Simulation summary

monoclinic cobalt diantimonide (P2_1/c, no. 14) by r²SCAN => compression modulus 107 GPa
As3Mg2PSn2 (C2, no. 5) by r²SCAN+rVV10 => E_f -0.4 eV per atom
AlCa4Ga7O16 (Pm, no. 6) by HSE06 => calculated energy gap 5.4 eV
GaHf5Sb3 (P6_3/mcm, no. 193) by r²SCAN => G-modulus 74 GPa, Young's modulus of elasticity 185 GPa
CdCu2SiTe4 (I-4, no. 82) by HSE06 => net spin moment 0.0 μB/atom
HfW2O8 (P-3m1) by r²SCAN+U => G-modulus 11 GPa, Young's modulus of elasticity 31 GPa
Ag3CrF6 (R-3c, no. 167) by PBE0 => calculated Eg^dir 4.05 eV, ρ 5.31 g/cm3
(10-10) Ba6Ga2Ir surface (P-62m, no. 189) by r²SCAN => workfunction 2.1 eV
(110) Ru2SiZr surface (Fm-3m, no. 225) by r²SCAN => workfunction 4.0 eV
K4SnSe4 (Pnma) by r²SCAN => ρ 3.10 g/cm3, formation energy ΔEcp relative to the most competing phases -35 meV per atom, atomization energy per atom 3.08 eV per atom [measured: K4SnSe4 (orthorhombic): density 3.13 g/cm³ (single crystal, calculated from X-ray cell)]
Hf3N2Y (P6_3/mmc, no. 194) by LDA => net spin moment 0.0 μB/atom
O6Sn2Ti (Pbcn, no. 60), O vacancy defect by the study of a defect (r²SCAN, against HSE06's band edges) => formation energy of V_O at midgap in the O-poor limit 0.45 eV
As15Ba7GeKNi9Ru3Zn4 (Pmm2, no. 25) by r²SCAN => ρ 6.47 g/cm3, formation energy ΔEcp relative to the most competing phases 26 meV per atom, atomization energy per atom 3.93 eV per atom, DOS at EF 0.46 per eV per atom
As4Ga2SnZn (I-42m, no. 121) by r²SCAN => atomic volume 24 Å^3/atom
CsCl-type MoTa by r²SCAN => atomic volume 17 Å^3/atom
Zn8Co15ScS32 (R-3m) by r²SCAN => net spin moment 0.0 μB/atom